Calculated properties

According to PBEsol ΔSCF on r2SCAN+rVV10 geometries, a surface Si atom (bonded to 3 Si, and to Se of the adsorbate; 0.3 Å below the adsorbate-free surface's top heavy atom) beside reacted H2Se (split into HSe (on Si) and H (on Si)) on bare Si(100) slab with p(2×2) dimer buckling (surface coverage 0.85 nm⁻²) (remark: its lab check passed, but had no case like this; other products may be lower) has an E_B(Si 2p3/2) (adsorbate-free surface E_vac = 0, calibrated to one experimental line) of 104.60 eV and a Si 2p3/2 CLS relative to the substrate component of 0.26 eV.